compound; symmetry; method; remark; result; measured
triclinic Ti₂CrO₅; P-1; r2SCAN+U; -; theoretical least direct gap 0.84 eV; -
orthorhombic GaTeI; Pnnm; r²SCAN; -; "density 4.75 g/cm³; energy above competing phases -30 meV/atom; cohesive energy 2.63 eV/atom"; GaTeI (phase not stated): density 4.75 g/cm³
ZnCo2MnO4; R-3m; r2SCAN+U+rVV10; -; formation energy -1.50 eV/atom; -
trigonal VUNaO₆; P3; r²SCAN; -; magnetic moment 0.00 μB/atom; -
monoclinic MnNi₄Li₃O₈; C2/m; r²SCAN; -; volume 8.6 Å³/atom; -
monoclinic rhenium oxytrichloride; P2₁/c; r2SCAN+rVV10; -; bulk modulus 16 GPa; -
tetragonal VNbLiF₆; P4₂nm; r²SCAN; -; "density 4.00 g/cm³; cohesive energy 5.03 eV/atom"; -
Fe2OSe; P4/mmm; r2SCAN+rVV10; -; "largest atomic moment 3.13 μB; magnetisation 0.00 T; size of the spin polarisation at Fermi level 0.0 %; lead of parallel spins over the best other order -174 meV per magnetic atom"; -
rhombohedral Ni₂ZnTeO₆; R3; r²SCAN; -; formation energy -1.27 eV/atom; -
LuZn2Al2; Cmmm; r²SCAN; -; magnetic moment 0.00 μB/atom; -
trigonal Nb₂B₃Br₁₅; P3; r2SCAN+D4; -; formation energy -0.73 eV/atom; -
orthorhombic gold(I) chloride; Ibam; r2SCAN+D4; -; theoretical band gap 2.40 eV; -
tetragonal Al₂Yb₃O₅F₂; I4/mmm; r²SCAN; -; magnetic moment 0.00 μB/atom; -
monoclinic lithium metaborate; -; PBEsol, Reuss's bound at 300 K; -; Reuss bulk modulus at 300 K by PBEsol 30.9 GPa; -
Na2Fe3F8; R-3m; r2SCAN+U; the magnetic order is undecided; "largest atomic moment 3.50 μB; magnetisation 0.79 T; lead of parallel spins over the best other order 0.0 meV per magnetic atom"; -
orthorhombic V₂O₃F; Cmcm; r2SCAN+U+rVV10; -; "density 4.44 g/cm³; energy above competing phases 3 meV/atom"; V2O3F (rutile, P42/mnm): density 4.57 g/cm³ (X-ray density, X-ray cell)
tetragonal Li₄BN₅; P4/mmm; GGA-PBE; -; formation energy -0.54 eV/atom; -
LiGa2F7; C222; r²SCAN; -; formation energy -2.94 eV/atom; -
orthorhombic MnNaSb; Pnma; r2SCAN+rVV10; -; "largest atomic moment 4.20 μB; magnetisation 0.00 T; lead of parallel spins over the best other order -242 meV per magnetic atom"; MnNaSb (PbFCl type, P4/nmm): ordered moment 4.08 μB (for Mn, extrapolated to 0 K)
orthorhombic lutetium oxysulfide; Pnma; r²SCAN; -; formation energy -3.35 eV/atom; -
rhombohedral Al₄MgC₄; R-3m; HSE06; -; magnetic moment 0.00 μB/atom; -
monoclinic CdLaAs₂; P2₁/m; r2SCAN+rVV10; -; volume 23.9 Å³/atom; -
triclinic CrVO₇P; P1; r2SCAN+U; -; volume 11.8 Å³/atom; -
Cs13Fe2O5; P2; r²SCAN; -; volume 61.3 Å³/atom; -